Relaxed structures from a DFT study of interstitial Ni at the Ga core of the perfect 60° dislocation in GaP (F-43m)

They can include metastable forms and reference structures, such as a clean host or a free molecule. Learned potentials proposed many of the starting structures, and made any amorphous part.

The defect in the dipole's cell (Ga288NiP288, charge -2), relaxed in r2SCAN:
577
Lattice="18.2202 -18.9769 -0.8794 21.7806 18.9769 0.4988 0 0 15.4207" pbc="T T T"
Ga 29.882 -1.509 -0.226
P 23.806 -0.416 -0.227
P 22.043 -3.572 -0.013
P 28.493 -3.433 -0.003
Ga 17.593 -2.761 -0.022
Ga 24.243 -2.756 -0.026
P 20.039 -6.722 0.138
Ga 22.25 -5.935 0.113
P 15.448 -3.602 0.064
P 19.878 -16.211 0.194
Ga 22.158 -15.418 0.192
P 22.3 -13.046 0.217
Ga 24.568 -12.285 0.231
Ga 17.893 -12.226 0.248
P 17.905 -9.872 0.245
P 24.595 -9.897 0.205
Ga 20.115 -9.083 0.2
Ga 26.84 -9.083 0.24
P 26.808 -6.683 0.165
Ga 15.62 -5.949 0.2
Ga 29.042 -5.772 0.196
Ga 15.595 -15.352 0.255
P 15.688 -13.01 0.308
P 10.66 -0.659 0.26
Ga 13.518 -9.116 0.362
P 13.458 -6.789 0.361
Ga 11.178 -2.93 0.381
P 11.324 -9.89 0.488
Ga 32.056 -2.31 0.482
Ga 9.099 -6.139 0.588
P 38.94 -0.411 0.636
P 6.88 -6.8 0.695
P 9.091 -3.848 0.705
P 32.716 -0.082 0.675
Ga 34.882 0.58 0.665
Ga 4.989 -2.755 0.843
P 35.183 2.883 0.82
Ga 33.117 6.774 0.933
P 5.535 -0.434 1.037
Ga 7.877 0.301 1.041
Ga 1.208 0.418 1.012
Ga 30.894 3.837 0.987
P 30.891 6.13 1.039
P 8.498 2.636 1.105
Ga 28.665 9.859 1.127
Ga 29.235 0.714 1.168
P 28.754 2.999 1.166
Ga 10.915 3.332 1.23
P 10.884 5.79 1.207
Ga 26.523 6.747 1.192
P 13.131 9.109 1.223
P 26.469 9.086 1.218
P 24.345 5.929 1.317
Ga 13.127 6.682 1.278
P 19.877 9.082 1.334
Ga 15.39 9.898 1.301
Ga 22.098 9.878 1.312
P 22.151 12.242 1.339
P 15.462 12.289 1.304
Ga 24.369 13.052 1.3
P 15.62 2.739 1.411
Ga 17.839 3.551 1.443
Ga 24.49 3.573 1.367
P 17.696 5.924 1.362
Ga 19.919 6.713 1.362
Ga 17.736 13.054 1.352
P 17.959 15.42 1.415
P 24.546 15.412 1.377
Ga 20.237 16.223 1.422
P 13.856 -0.503 1.495
P 22.322 2.749 1.464
Ga 16.004 0.379 1.592
P 20.506 -0.415 1.682
P 27.163 -0.287 1.707
Ga 22.684 0.398 1.669
P 18.72 -3.57 1.93
Ga 20.901 -2.764 1.893
P 25.41 -3.523 1.983
Ga 14.332 -2.804 1.973
Ga 27.596 -2.617 2.001
Ga 18.822 -15.403 2.137
Ga 21.2 -12.246 2.147
P 21.231 -9.876 2.131
Ga 23.467 -9.091 2.125
P 16.727 -6.739 2.129
P 23.41 -6.714 2.058
Ga 18.914 -5.929 2.06
Ga 25.641 -5.893 2.078
P 16.59 -16.217 2.172
P 18.966 -13.038 2.169
Ga 14.598 -12.237 2.25
P 27.992 -9.898 2.185
Ga 16.799 -9.091 2.179
P 30.249 -6.559 2.167
P 14.606 -9.897 2.276
Ga 12.361 -6.031 2.305
Ga 32.556 -5.819 2.319
P 12.245 -3.711 2.288
Ga 10.219 -9.162 2.438
P 32.813 -3.436 2.407
P 10.193 -6.856 2.491
Ga 35.134 -2.72 2.481
Ga 31.377 0.656 2.463
Ga 5.844 -5.981 2.647
P 35.699 -0.391 2.608
Ga 37.949 0.411 2.6
P 5.933 -3.64 2.746
Ga 8.14 -2.973 2.671
Ga 34.092 3.645 2.757
P 34.176 5.977 2.838
P 2.236 -0.405 2.938
P 31.894 2.943 2.857
P 8.762 -0.704 2.993
Ga 4.52 0.408 2.965
P 5.029 2.75 2.998
Ga 7.375 3.48 3.029
P 7.472 5.879 3.046
Ga 29.794 6.83 2.991
P 29.768 9.14 3.041
Ga 27.672 3.712 3.1
P 27.611 6.037 3.128
Ga 9.755 6.646 3.114
Ga 12.002 9.973 3.12
P 12.174 2.623 3.196
P 14.304 5.904 3.228
Ga 23.243 6.722 3.247
P 16.521 9.094 3.238
P 23.19 9.08 3.233
Ga 25.39 9.882 3.162
P 25.417 12.23 3.21
Ga 12.615 0.25 3.313
P 25.569 2.805 3.328
Ga 14.409 3.511 3.298
P 21.043 5.921 3.296
Ga 16.546 6.711 3.276
Ga 18.765 9.875 3.262
P 18.832 12.246 3.278
Ga 21.075 13.043 3.278
P 21.284 15.406 3.343
Ga 23.529 16.231 3.324
P 19.002 2.757 3.396
Ga 21.198 3.558 3.374
P 17.179 -0.417 3.567
P 23.852 -0.398 3.636
Ga 19.356 0.4 3.571
Ga 26.009 0.487 3.578
Ga 17.593 -2.76 3.837
P 15.447 -3.602 3.92
P 22.052 -3.562 3.86
P 29.128 -3.265 3.94
Ga 24.252 -2.746 3.87
P 20.044 -6.722 3.996
P 26.863 -6.633 4.022
Ga 22.258 -5.927 3.972
P 19.886 -16.208 4.057
Ga 15.515 -15.415 4.1
Ga 22.165 -15.41 4.051
P 22.31 -13.036 4.074
Ga 24.579 -12.269 4.087
Ga 17.868 -12.25 4.101
P 17.897 -9.888 4.101
P 24.618 -9.873 4.061
Ga 20.11 -9.087 4.056
Ga 26.871 -9.053 4.094
Ga 15.619 -5.95 4.056
Ga 29.115 -5.709 4.072
P 10.659 -0.656 4.115
P 15.655 -13.055 4.162
Ga 13.516 -9.12 4.218
P 13.457 -6.792 4.216
Ga 11.176 -2.927 4.236
P 11.322 -9.897 4.343
Ga 31.638 -2.583 4.282
Ga 9.099 -6.135 4.445
P 38.961 -0.419 4.515
P 32.222 -0.26 4.469
Ga 34.56 0.437 4.487
P 6.88 -6.793 4.554
P 9.09 -3.845 4.559
Ga 4.99 -2.757 4.701
P 35.074 2.769 4.661
Ga 30.917 3.791 4.818
Ga 33.116 6.765 4.785
P 5.534 -0.436 4.895
Ga 7.877 0.3 4.897
Ga 1.221 0.42 4.88
P 30.897 6.094 4.887
P 8.499 2.635 4.961
P 28.757 3.002 5.024
Ga 28.666 9.868 4.99
Ga 10.915 3.333 5.085
P 10.884 5.79 5.062
Ga 13.127 6.686 5.129
Ga 26.509 6.782 5.068
P 13.127 9.115 5.071
P 26.465 9.11 5.084
Ga 15.385 9.909 5.149
P 15.444 12.304 5.143
Ga 24.474 3.588 5.25
P 17.697 5.926 5.218
P 24.341 5.94 5.181
Ga 19.922 6.713 5.22
P 19.879 9.081 5.191
Ga 22.101 9.875 5.17
P 22.152 12.239 5.197
Ga 24.373 13.042 5.16
Ga 17.727 13.053 5.204
P 24.547 15.404 5.237
P 13.854 -0.503 5.349
P 15.622 2.741 5.266
P 22.315 2.755 5.325
Ga 17.842 3.553 5.3
P 17.965 15.418 5.283
Ga 20.242 16.218 5.288
Ga 16.002 0.381 5.447
P 20.516 -0.412 5.535
Ga 22.695 0.407 5.521
P 27.156 -0.331 5.572
P 18.72 -3.568 5.788
P 25.551 -3.5 5.805
Ga 14.325 -2.805 5.826
Ga 20.902 -2.762 5.755
Ga 27.825 -2.642 5.836
Ga 29.077 0.863 5.838
P 23.432 -6.7 5.912
Ga 18.915 -5.928 5.915
Ga 25.67 -5.878 5.929
P 16.553 -16.228 6.017
Ga 18.798 -15.408 5.984
P 18.957 -13.041 6.022
Ga 21.196 -12.243 6
P 21.237 -9.871 5.985
P 27.995 -9.898 6.042
Ga 16.798 -9.095 6.034
Ga 23.477 -9.08 5.978
P 16.728 -6.742 5.983
P 30.255 -6.587 6.037
Ga 14.594 -12.244 6.104
P 14.605 -9.902 6.13
P 12.24 -3.713 6.142
Ga 12.358 -6.033 6.159
Ga 32.549 -5.855 6.19
P 32.712 -3.471 6.236
Ga 10.219 -9.166 6.293
P 10.192 -6.859 6.346
Ga 35.069 -2.736 6.313
P 35.581 -0.401 6.417
Ga 37.873 0.405 6.42
Ga 5.844 -5.982 6.506
Ga 8.143 -2.973 6.527
Ga 31.381 0.681 6.497
P 5.937 -3.642 6.602
Ga 34.104 3.637 6.612
P 31.907 2.956 6.724
P 34.174 5.969 6.692
P 8.765 -0.706 6.848
P 2.24 -0.407 6.801
Ga 4.523 0.408 6.824
Ga 29.807 6.813 6.842
P 5.031 2.75 6.855
Ga 7.377 3.481 6.884
P 7.473 5.88 6.901
P 29.771 9.127 6.893
Ga 27.669 3.741 6.983
P 27.612 6.053 6.989
Ga 9.755 6.646 6.968
Ga 25.393 9.873 7.039
Ga 12.005 9.957 6.98
P 12.174 2.622 7.05
P 14.303 5.905 7.081
Ga 16.543 6.715 7.128
Ga 23.244 6.722 7.116
P 16.515 9.1 7.089
P 23.19 9.078 7.094
Ga 18.761 9.876 7.116
P 18.824 12.247 7.132
P 25.421 12.222 7.075
Ga 21.071 13.039 7.133
Ga 12.615 0.249 7.168
P 25.58 2.794 7.186
Ga 14.408 3.512 7.152
Ga 21.201 3.558 7.243
P 21.044 5.921 7.156
P 21.284 15.401 7.205
Ga 23.529 16.229 7.181
P 19.003 2.759 7.254
P 17.18 -0.415 7.418
Ga 19.358 0.403 7.423
P 23.844 -0.409 7.49
Ga 25.991 0.467 7.473
P 22.094 -3.557 7.695
Ga 17.578 -2.76 7.684
Ga 24.32 -2.752 7.695
P 20.049 -6.72 7.848
Ga 22.266 -5.924 7.823
P 15.437 -3.605 7.771
P 19.868 -16.211 7.903
Ga 22.154 -15.412 7.901
P 22.305 -13.038 7.926
Ga 24.576 -12.27 7.941
P 24.618 -9.873 7.916
Ga 20.112 -9.086 7.91
P 26.869 -6.634 7.883
Ga 15.615 -5.953 7.908
Ga 29.127 -5.732 7.943
P 29.153 -3.279 7.857
Ga 15.511 -15.42 7.959
P 15.652 -13.059 8.018
Ga 17.865 -12.251 7.957
P 17.898 -9.888 7.955
Ga 26.873 -9.055 7.952
P 10.662 -0.659 7.97
Ga 13.512 -9.126 8.072
P 13.453 -6.797 8.07
Ga 11.176 -2.93 8.092
P 11.319 -9.906 8.197
Ga 31.629 -2.619 8.17
Ga 9.098 -6.139 8.301
P 38.901 -0.414 8.346
P 6.88 -6.804 8.409
P 9.09 -3.849 8.416
P 32.277 -0.308 8.392
Ga 34.579 0.423 8.37
P 35.073 2.761 8.521
Ga 4.997 -2.757 8.554
Ga 33.112 6.755 8.642
P 5.545 -0.437 8.748
Ga 1.186 0.418 8.721
Ga 30.909 3.78 8.695
P 30.893 6.083 8.748
Ga 7.884 0.301 8.752
P 8.502 2.635 8.815
Ga 28.666 9.855 8.846
P 28.755 2.981 8.894
Ga 10.917 3.332 8.94
P 10.885 5.789 8.916
P 13.129 9.106 8.931
P 24.347 5.928 9.042
Ga 13.128 6.681 8.987
Ga 26.531 6.73 8.969
P 19.875 9.08 9.044
P 26.474 9.074 8.955
Ga 15.386 9.901 9.01
Ga 22.096 9.874 9.026
P 22.152 12.236 9.049
P 15.442 12.295 9.012
Ga 24.371 13.047 9.012
P 15.618 2.74 9.12
Ga 24.504 3.576 9.133
P 17.693 5.926 9.071
Ga 19.917 6.712 9.075
Ga 17.719 13.051 9.061
P 17.917 15.42 9.123
P 24.556 15.405 9.087
Ga 20.21 16.218 9.132
P 13.854 -0.505 9.204
P 22.333 2.752 9.184
Ga 17.837 3.553 9.154
Ga 16.001 0.379 9.3
P 20.514 -0.412 9.383
Ga 22.696 0.402 9.386
P 27.148 -0.338 9.453
P 18.708 -3.572 9.623
Ga 20.886 -2.765 9.574
P 25.538 -3.505 9.663
Ga 14.326 -2.807 9.682
Ga 27.813 -2.646 9.727
Ga 29.088 0.833 9.705
Ga 18.798 -15.409 9.838
P 21.236 -9.874 9.839
Ga 23.475 -9.085 9.833
P 16.723 -6.744 9.835
P 23.428 -6.705 9.765
Ga 18.909 -5.931 9.763
Ga 25.664 -5.882 9.785
P 16.554 -16.228 9.875
P 18.957 -13.043 9.876
Ga 21.195 -12.246 9.854
P 27.994 -9.904 9.899
Ga 16.795 -9.096 9.887
P 30.253 -6.597 9.909
Ga 14.592 -12.245 9.96
P 14.603 -9.905 9.984
Ga 12.356 -6.037 10.014
P 12.241 -3.716 9.999
Ga 10.215 -9.175 10.148
Ga 32.545 -5.859 10.062
P 32.699 -3.473 10.128
P 10.19 -6.866 10.201
Ga 35.063 -2.735 10.183
P 35.576 -0.399 10.307
Ga 37.87 0.405 10.287
Ga 5.843 -5.982 10.358
Ga 8.143 -2.974 10.383
Ga 31.381 0.676 10.377
P 5.936 -3.642 10.458
Ga 34.102 3.635 10.473
P 34.173 5.965 10.549
P 2.24 -0.406 10.631
P 31.91 2.95 10.594
P 8.765 -0.706 10.704
Ga 4.522 0.409 10.666
P 5.029 2.75 10.702
Ga 7.375 3.48 10.736
Ga 29.795 6.799 10.706
P 29.767 9.114 10.749
P 7.472 5.878 10.754
Ga 9.754 6.642 10.823
Ga 12.004 9.95 10.84
P 12.173 2.62 10.906
P 14.302 5.902 10.939
P 27.641 5.94 10.878
P 16.516 9.095 10.947
P 23.188 9.077 10.947
Ga 25.387 9.884 10.883
P 25.417 12.23 10.924
Ga 12.615 0.248 11.024
Ga 14.408 3.509 11.008
Ga 27.777 3.578 10.998
P 21.04 5.919 11.007
Ga 16.543 6.711 10.985
Ga 23.24 6.719 10.97
Ga 18.761 9.874 10.97
P 18.827 12.245 10.982
Ga 21.072 13.039 10.982
P 21.289 15.402 11.035
Ga 23.532 16.231 11.023
P 19 2.756 11.104
P 25.608 2.77 11.062
Ga 21.197 3.554 11.092
P 17.176 -0.419 11.271
P 23.843 -0.407 11.342
Ga 19.353 0.398 11.273
Ga 26.019 0.439 11.408
P 22.017 -3.576 11.518
Ga 17.59 -2.763 11.538
Ga 24.205 -2.761 11.494
P 15.444 -3.606 11.626
P 20.034 -6.729 11.699
P 26.856 -6.647 11.738
Ga 22.246 -5.938 11.669
P 29.089 -3.289 11.746
P 19.882 -16.209 11.752
Ga 15.518 -15.417 11.82
Ga 22.161 -15.412 11.752
P 22.307 -13.039 11.78
Ga 17.867 -12.252 11.811
Ga 24.576 -12.274 11.795
P 17.894 -9.891 11.809
P 24.614 -9.88 11.771
Ga 20.106 -9.093 11.762
Ga 26.867 -9.063 11.808
Ga 15.615 -5.954 11.763
Ga 29.106 -5.722 11.799
P 10.662 -0.66 11.828
P 15.655 -13.055 11.873
Ga 13.507 -9.13 11.926
P 13.452 -6.799 11.924
Ga 11.178 -2.93 11.948
P 11.313 -9.918 12.051
Ga 31.645 -2.585 12.081
Ga 9.098 -6.139 12.154
P 38.959 -0.418 12.175
P 6.88 -6.8 12.262
P 9.091 -3.848 12.271
P 32.226 -0.262 12.31
Ga 34.56 0.437 12.264
Ga 4.989 -2.756 12.408
P 35.079 2.772 12.385
Ga 33.097 6.739 12.498
P 5.534 -0.435 12.6
Ga 7.877 0.3 12.606
Ga 1.219 0.42 12.562
Ga 30.854 3.729 12.566
P 30.88 6.045 12.6
P 8.498 2.634 12.669
Ga 28.664 9.86 12.695
Ga 10.915 3.331 12.795
P 10.883 5.787 12.772
Ga 13.127 6.679 12.844
Ga 26.521 6.759 12.779
P 13.13 9.105 12.79
P 26.467 9.093 12.791
P 28.878 2.56 12.851
P 17.694 5.923 12.926
P 24.346 5.925 12.889
Ga 19.917 6.712 12.929
P 19.875 9.081 12.899
Ga 15.388 9.9 12.867
Ga 22.096 9.877 12.879
P 22.15 12.241 12.903
P 15.45 12.292 12.873
Ga 17.73 13.05 12.913
Ga 24.369 13.051 12.866
P 24.546 15.411 12.94
P 15.62 2.738 12.976
P 22.319 2.747 13.032
Ga 17.839 3.55 13.008
Ga 24.49 3.566 12.97
P 17.972 15.415 12.953
Ga 20.248 16.218 12.97
P 13.855 -0.505 13.06
P 20.5 -0.417 13.236
Ga 16.004 0.378 13.156
Ga 22.678 0.393 13.228
P 27.226 -0.334 13.315
P 25.313 -3.577 13.439
Ga 20.898 -2.766 13.444
Ga 27.46 -2.674 13.418
P 18.717 -3.57 13.488
Ga 14.331 -2.807 13.537
P 23.388 -6.738 13.617
Ga 18.914 -5.928 13.621
Ga 25.613 -5.927 13.625
P 16.583 -16.218 13.726
Ga 18.816 -15.406 13.689
P 18.961 -13.042 13.73
Ga 21.194 -12.253 13.708
P 21.222 -9.887 13.693
Ga 16.804 -9.085 13.741
Ga 23.455 -9.108 13.686
P 16.727 -6.736 13.691
Ga 14.611 -12.22 13.813
P 14.612 -9.885 13.839
P 27.993 -9.902 13.756
P 30.264 -6.579 13.755
Ga 12.358 -6.036 13.869
Ga 32.573 -5.835 13.923
P 12.245 -3.716 13.854
Ga 10.215 -9.173 13.999
P 32.832 -3.461 13.962
Ga 35.149 -2.73 14.01
P 10.191 -6.864 14.055
P 35.701 -0.395 14.119
Ga 37.948 0.409 14.109
Ni 29.13 0.486 14.059
Ga 5.843 -5.98 14.212
Ga 8.141 -2.973 14.238
P 5.933 -3.64 14.311
Ga 31.422 0.788 14.345
Ga 34.146 3.683 14.336
P 34.195 6.006 14.406
P 2.235 -0.402 14.495
Ga 4.519 0.409 14.527
P 31.954 3.052 14.466
Ga 29.789 6.804 14.541
P 8.763 -0.705 14.558
P 5.028 2.75 14.56
Ga 7.374 3.479 14.592
Ga 27.732 3.631 14.614
P 7.471 5.877 14.611
P 29.766 9.119 14.597
P 27.62 5.976 14.669
Ga 9.754 6.644 14.678
Ga 25.388 9.883 14.732
Ga 12.006 9.961 14.695
P 12.173 2.621 14.761
P 14.303 5.902 14.795
Ga 16.545 6.71 14.84
Ga 23.242 6.721 14.814
P 16.519 9.094 14.803
P 23.188 9.08 14.799
Ga 18.763 9.876 14.826
P 18.83 12.247 14.84
P 25.417 12.231 14.778
Ga 21.073 13.044 14.84
Ga 12.615 0.248 14.879
P 25.598 2.76 14.886
Ga 14.409 3.509 14.864
Ga 21.196 3.554 14.943
P 21.042 5.919 14.861
P 21.282 15.408 14.901
Ga 23.527 16.234 14.884
P 18.999 2.756 14.961
P 17.18 -0.418 15.131
Ga 19.357 0.399 15.133
Ga 25.975 0.406 15.135
